DFT results

Calculations on Pd-doped Σ7 (321)[1̄11] symmetric tilt grain boundary in fcc Cu (one solute atom per 0.96 nm²) with DFT (r2SCAN) (remark: only its sign was checked against measurements) yield a Rice-Wang change in the work of separation per solute atom (negative if embrittling) (solute at its most stable site on either fracture surface) of 0.18 eV and a change in the work of separation per area (solute at its most stable site on either fracture surface) of 0.03 J/m².